DFT results

orthorhombic PbZrO$_{3}$ (space group Pbam), interstitial N atom | HSE06 | nearest-neighbour distance d$_{NN}$ of N (neighbour: O), charge +5: 1.35 Å | nearest-neighbour distance d$_{NN}$ of N (neighbour: O), charge +3: 1.25 Å | nearest-neighbour distance d$_{NN}$ of N (neighbour: O), charge 0: 1.36 Å | nearest-neighbour distance d$_{NN}$ of N (neighbour: O), charge -1: 1.45 Å